First-principles data

amorphous InGaZnO4 generated with a cooling rate of 3 K/ps, Ga atom (bonded to 4 O; 3.82 Å from the defect) at an O vacancy (charge +2; the missing O was bonded to 1 In, 1 Ga and 1 Zn; nearest metals Zn at 2.3 Å, Zn at 2.8 Å, Ga at 3.0 Å, Ga at 3.0 Å and In at 3.2 Å); r²SCAN (remark: not checked against measurements; a learned potential made the glass; without the cell's charged background, about 0.2 eV higher per unit of positive charge; with the core hole its sign may differ); initial-state Ga 1s binding energy relative to the average for gallium in the defect-free film -0.08 eV; ΔE_B(Ga 1s, initial state) with respect to the same site in the defect-free cell -0.05 eV